Computed values

With HSE06+D3, we obtain for C<sub>12</sub>H<sub>9</sub>NOS<sub>2</sub> (P2<sub>1</sub>/c, monoclinic) (P = 2 GPa) an electron effective mass of 3.62 m_e.
With LC-ωPBE, we obtain for Ga<sub>2</sub>MgS<sub>2</sub>Se<sub>2</sub> (P1, triclinic) an elastic Debye temperature of 287.3 K.
Calculations on Na<sub>2</sub>AgCl<sub>3</sub> (P-3m1, trigonal) with DFT (r2SCAN) yield an elastic constant C33 of 47.93 GPa, an elastic constant C44 of 14.81 GPa, a Poisson's ratio (Hill average) of 0.327, a longitudinal speed of sound in a polycrystal of 3.976 km/s, a transverse speed of sound in a polycrystal of 2.015 km/s and an elastic Debye temperature of 240.8 K.
Calculations on tetragonal scheelite NbLuO<sub>4</sub> ((001) biaxial strain, ε = +2.4%) with PBEsol0 yield a theoretical band gap of 6.1 eV.
With optB88-vdW, we obtain for In<sub>4</sub>BAs<sub>3</sub>Sb<sub>2</sub> (Cm, monoclinic) (lattice parameters set to Ga<sub>4</sub>BAs<sub>3</sub>Sb<sub>2</sub> values) a density of states within about 0.2 eV of the Fermi level of 0.025 states/eV per atom.
With SevenNet-l3i5 (machine-learned potential), we obtain for CrMoTa<sub>2</sub>N<sub>4</sub> (P-6m2, hexagonal) a volume of 11 Å³/atom.
Calculations on Sn2BiNbO6 (R3) (+4.5% uniaxial strain along [11-20]) with hybrid DFT (HSE06) yield an electron effective mass of 1.02 m_e.
With LDA+U, we obtain for Ca2VO4 (Pbam) (spins alternating (010) planes) a largest spin moment on one atom of 0.880 μB.
Calculations on AgBaPO<sub>4</sub> (P-42c, tetragonal) with TASK yield an onset of strong absorption (10 per μm) of 7.505 eV, a reflectance at 589 nm of 4.624 %, a refractive index at 589 nm of 1.548, an extinction coefficient at 589 nm of 0.000, a refractive index at 193 nm of 1.649 and an extinction coefficient at 193 nm of 0.031.
Calculations on C<sub>2</sub>H<sub>6</sub>Cu (P2<sub>1</sub>/c, monoclinic) with r2SCAN+SOC (remark: doubtful: it includes the strain energy of another functional's geometry) yield a formation energy of 0.1 eV/atom.
With DFT (PBEsol), we obtain for MgAuSb (P63/mmc) a volume of 22 Å³/atom.
With hybrid DFT (HSE06), we obtain for Hf6CN2 (P-31m) (-0.5% biaxial strain in the (10-10) plane) a theoretical band gap of 0.0 eV.
Calculations on Ti2SnN (P63/mmc) with DFT-LDA yield a theoretical band gap of 0.0 eV.
Calculations on B2 RhAl (Pm-3m) (+1% biaxial strain in the (110) plane) with DFT (PBEsol) yield a volume of 13 Å³/atom.
Calculations on Mg2Zn3Se4Te (Imm2) with AK13 yield a theoretical band gap of 2.8 eV.
With DFT (PBEsol), we obtain for Ta<sub>3</sub>YO<sub>9</sub> (Pnma, orthorhombic) a static dielectric constant of 39.